Calculated properties

At the SCAN level, AlInHf2 (I-4m2) shows a density of states within about 0.2 eV of the Fermi energy of 0.390 states/eV per atom and a mean magnitude of the group velocity on the Fermi surface of 3.724 10⁵ m/s.
At the TM level, Cu2PtHf3 (P4/mmm) (remark: doubtful: the cell isn't fully relaxed) shows a density of states within about 0.2 eV of the Fermi energy of 0.909 states/eV per atom.
At the DFT (r2SCAN) level, Pd2ZrSr (P4/mmm) shows a density of states within about 0.2 eV of the Fermi energy of 0.588 states/eV per atom and a mean magnitude of the group velocity on the Fermi surface of 4.449 10⁵ m/s.
At the DFT (r2SCAN) level, Cu3Sc3SiGe2 (P-62m) shows a density of states within about 0.2 eV of the Fermi energy of 0.155 states/eV per atom.
According to mBEEF, TaNb2MoP4 (P3m1) has a density of states within about 0.2 eV of the Fermi energy of 0.319 states/eV per atom.
At the DFT (r2SCAN) level, InCuNi2 (P4/mmm) shows a density of states within about 0.2 eV of the Fermi energy of 0.351 states/eV per atom, a mean magnitude of the group velocity on the Fermi surface of 4.383 10⁵ m/s, an orientationally averaged unscreened plasma frequency of 4.504 eV, a basal-plane Drude plasma energy ħω_p of 3.882 eV, a ħω_p,c of 5.543 eV and a mean ρ0 × λ over crystal directions of 15.82 10⁻¹⁶ Ω m².
At the DFT-LDA level, NbNi2 (P6/mmm) shows a density of states within about 0.2 eV of the Fermi energy of 1.315 states/eV per atom and a mean magnitude of the group velocity on the Fermi surface of 3.248 10⁵ m/s.
At the hybrid DFT (HSE06) level, Sn2Si2CGe3 (Amm2) (uniaxial ε_[001] = -4.5%, ε⊥ = 0) (remark: doubtful: the k-mesh, or the interpolation on it, may be too coarse) shows a density of states within about 0.2 eV of the Fermi energy of 0.087 states/eV per atom.
At the HSEsol+SOC level, PdPtRhY (Pmmm) (keeping the ScRhPtPd lattice) shows a density of states within about 0.2 eV of the Fermi energy of 0.722 states/eV per atom and a mean magnitude of the group velocity on the Fermi surface of 4.602 10⁵ m/s.
According to vdW-DF-cx, RhIrLa2 (Fm-3m) has a density of states within about 0.2 eV of the Fermi energy of 0.544 states/eV per atom.
According to rSCAN, BiPdCa (F-43m) has a density of states within about 0.2 eV of the Fermi energy of 0.684 states/eV per atom and a mean magnitude of the group velocity on the Fermi surface of 4.965 10⁵ m/s.
At the HSEsol+SOC level, InPd (P6_3/mmc) shows a density of states within about 0.2 eV of the Fermi energy of 0.319 states/eV per atom.